Calculated properties

alpha-cristobalite SiO2 (101) surface carrying 4.9 × 10¹⁴ single silanols/cm², band of the symmetric C-H stretch of CH2 bonded to two C (one mode per cell) at the reacting site after the step Ru(chd)(CO)3 → Ru(chd)(CO)2* + CO (chd = 1,3-cyclohexadiene), simulation cell of 1.6 nm²; DFT (PBEsol) (remark: such values missed their lab check in r2SCAN+rVV10; the product may have lower forms); harmonic frequency 2937 cm^-1